DFT (PBEsol) gives a neutral In vacancy (V$_{\mathrm{In}}$) (site 1 of 2) in In$_2$AlP$_3$ (indium aluminum phosphide) in P3m1 (24-site supercell, all Δμ = 0 relative to the elemental phases) (remark: doubtful: it includes the strain energy of another functional's geometry) a formation enthalpy of 4.28 eV.

DFT (PBE) gives a PbCdSTe(11-20) slab in R3m (slab thickness = 6.4 Å) an electron affinity (EA) of 3.19 eV.